Within r²SCAN+rVV10 with HSE06 band edges, S on Si's site in SiS2 [P21/c] is found to have a no. of unpaired electrons for defect charge +2 of 0.00, a no. of unpaired electrons for defect charge +1 of 1, a no. of unpaired electrons for defect charge 0 of 0.00, a no. of unpaired electrons for defect charge -1 of 1 and a no. of unpaired electrons for defect charge -2 of 0.00.

Cd vacancy in CdZn2S3 [Cc] (in the growth that favours it most) was studied in r²SCAN with HSE06 band edges, where its formation energy at the VBM for charge state +4 equals 1.71 eV, its formation energy at the VBM for charge state +2 equals 1.55 eV, its formation energy at the VBM for charge state +1 equals 2.85 eV, its formation energy at the VBM for charge state 0 equals 2.63 eV, its formation energy at the VBM for charge state -1 equals 3.22 eV and its formation energy at the VBM for charge state -2 equals 4.48 eV.

Within r2SCAN, a (001) slab of intermetallic La3Co2Ga3 [C2/m] (Ga termination above La and, on the other side, La termination above Co) is found to have an average surface energy of the two slab faces of 0.95 J m⁻² and an average of the principal surface stresses (mean of both faces, tension positive) of 0.6 N/m.

Within r²SCAN with HSE06 band edges, Mg vacancy in MgZn2O3 [Imm2] (remark: further charges may be stable) is found to have a ZPL of the conduction-band-to-defect transition (initial charge state -1) of 1.04 eV, a reorganization energy for electron capture by the q = -1 defect of 0.64 eV, an average phonon energy ⟨ħω⟩ for electron trapping at a defect of charge -1 of 52 meV, a S (Huang–Rhys, lower bound) for e⁻ capture at q = -1 of 12.3 and a classical NMP barrier (e⁻ capture, initial charge state -1) of 0.06 eV.

Within r2SCAN, Lu incorporated on the Hf sublattice paired with an O vacancy defect in baddeleyite-type hafnium(IV) oxide is found to have a minimum computed energy of the pair at 3.57 Å relative to the pair at its shortest separation (total charge +1) of 0.30 eV, a minimum computed energy of the pair at 3.73 Å relative to the pair at its shortest separation (total charge +1) of 0.43 eV, a minimum computed energy of the pair at 3.92 Å relative to the pair at its shortest separation (total charge +1) of 0.35 eV, a minimum computed energy of the pair at 4.28 Å relative to the pair at its shortest separation (total charge +1) of 0.41 eV, a minimum computed energy of the pair at 4.52 Å relative to the pair at its shortest separation (total charge +1) of 0.38 eV and a minimum computed energy of the pair at 4.77 Å relative to the pair at its shortest separation (total charge +1) of 0.36 eV.

wolframite-type MgWO4 [P2/c] was studied in r2SCAN, where its nearest-neighbour bond length d(W–O) equals 1.79 Å and its nearest-neighbour bond length d(Mg–O) equals 2.05 Å.

A (001) slab of Ag2SiTe3 [P21/c] (Ag termination above Te) was studied in r²SCAN+rVV10, where its γ_surf equals 0.3 J m⁻².

Within r2SCAN, a (001) slab of intermetallic HfZrAu4 [P4/mmm] (Au termination above Zr) is found to have a vacuum work function of 5.2 eV.

Within r²SCAN with HSE06 band edges, interstitial S in Lu5GaS9 [P-1] (in the growth that favours it most) (remark: further charges may be stable) is found to have a formation energy at the VBM for charge state +2 of 0.01 eV, a formation energy at the VBM for charge state +1 of 0.64 eV, a formation energy at the VBM for charge state 0 of 1.15 eV, a formation energy at the VBM for charge state -1 of 4.13 eV and a formation energy at the VBM for charge state -2 of 6.23 eV.

Within r²SCAN with HSE06 band edges, antisite Se on the Cd sublattice in Cd2OSe [I-42d] (in the growth that favours it most) (remark: further charges may be stable) is found to have an E_form (E_F at midgap) of 1.56 eV.

The (001) surface of B-V2O5 [C2/c] (ending in O over O, from the bulk band edges) was studied in r2SCAN, where its valence band maximum below the vacuum level equals 7.9 eV.

Within r2SCAN, a (10-11) slab of iridium tin boride (Ir6Sn5B2) [P-62m] (Ir2SnB termination above Sn and, on the other side, Sn termination above Ir) is found to have an average surface energy of the two slab faces of 1.59 J m⁻² and an average of the principal surface stresses (mean of both faces, tension positive) of 2.0 N/m.